{"formula": "orthorhombic AgInSn", "sg": "Fmmm, no. 69", "xc": "r2SCAN, for the best-conducting or the mean polarisation", "lowest plasmon resonance energy (max-conductivity or avg. polarization) [eV]": 12.15}
{"formula": "rhombohedral GeI2", "sg": "R-3m, no. 166", "xc": "r2SCAN+D4, averaged at 300 K", "average hole effective mass [m0]": 1.20}